formula	system	functional	remark	mean energy of the minority-spin Ce f level in the conduction band (above the valence band edge) [eV]	bottom of the minority-spin Ce f level in the conduction band (above the valence band edge) [eV]	top of the minority-spin Ce f level in the conduction band (above the valence band edge) [eV]	filling of the minority-spin Ce f level in the conduction band [%]	share on Ce of the minority-spin Ce f level in the conduction band [%]
Zn2SnO4 (P4122) with Ce replacing 12.5% of the Zn atoms, i.e. 3.1×10²¹ Ce atoms per cm³	ordered neutral dopants, site CN = 4 (O neighbors), undoped-host lattice (r2SCAN), w/o SOC	TASK on r2SCAN geometries	not checked against measurements	6.09	5.64	7.37	0.0	82